Crystal; Symmetry; Method; Result; measured
AsPRu; #31; HSE06; "high-frequency dielectric constant 16.1; index of refraction (n) 4.01; birefringence Δn 0.330; reflectivity below the band gap 0.361; αe 9.38 Å³ per formula unit"; -
Ca4P8Sr; #12; r²SCAN; "high-frequency dielectric constant 8.28; lattice contribution to the permittivity ε_latt 6.80; index of refraction (n) 2.88; birefringence Δn 0.095; reflectivity below the band gap 0.234; αe 50.8 Å³ per formula unit"; -
BiSiTe3; P-31m; r2SCAN and r2SCAN+rVV10; "high-frequency dielectric constant 13.3; lattice contribution to the permittivity ε_latt 12.6; index of refraction (n) 3.64; birefringence Δn 0.864; reflectivity below the band gap 0.324; αe 32.3 Å³ per formula unit"; -
antifluorite CoLi6O4; -; r2SCAN+U and HSE06; "high-frequency dielectric constant 3.02; lattice contribution to the permittivity ε_latt 5.47; index of refraction (n) 1.74; birefringence Δn 0.040; reflectivity below the band gap 0.073; αe 9.38 Å³ per formula unit"; -
Ba2CaSrTe4; #10; r2SCAN and r2SCAN+rVV10; "high-frequency dielectric constant 5.57; lattice contribution to the permittivity ε_latt 5.65; index of refraction (n) 2.36; birefringence Δn 0.015; reflectivity below the band gap 0.164; αe 44.6 Å³ per formula unit"; -
BiLaO2Te; #107; HSE06; "high-frequency dielectric constant 8.60; index of refraction (n) 2.93; birefringence Δn 0.364; reflectivity below the band gap 0.241; αe 18.3 Å³ per formula unit"; -
Ag2BaSSe3Sn; #1; HSE06; "high-frequency dielectric constant 6.44; index of refraction (n) 2.54; birefringence Δn 0.249; reflectivity below the band gap 0.189; αe 33.3 Å³ per formula unit"; -
F2FeO8P2V; #2; r2SCAN+U and HSE06; "high-frequency dielectric constant 4.06; lattice contribution to the permittivity ε_latt 15.1; index of refraction (n) 2.02; birefringence Δn 0.403; reflectivity below the band gap 0.113; αe 20.1 Å³ per formula unit"; -
Fe2OS2Sr; #59; HSE06; "high-frequency dielectric constant 6.58; index of refraction (n) 2.57; birefringence Δn 0.749; reflectivity below the band gap 0.193; αe 17.4 Å³ per formula unit"; -
B2BaSe6; #64; r²SCAN; "high-frequency dielectric constant 5.66; index of refraction (n) 2.38; birefringence Δn 0.245; reflectivity below the band gap 0.167; αe 33.6 Å³ per formula unit; largest ωLO among the polar modes 648 cm-1"; -
BaGaLaSe4; #11; HSE06; "high-frequency dielectric constant 5.96; index of refraction (n) 2.44; birefringence Δn 0.104; reflectivity below the band gap 0.176; αe 29.9 Å³ per formula unit"; -
Gd2O7Ti2; #36; HSE06; "high-frequency dielectric constant 4.58; index of refraction (n) 2.14; birefringence Δn 0.030; reflectivity below the band gap 0.132; αe 17.2 Å³ per formula unit"; Gd2O7Ti2 (Fd-3m): refractive index 2.34 (film, approximate)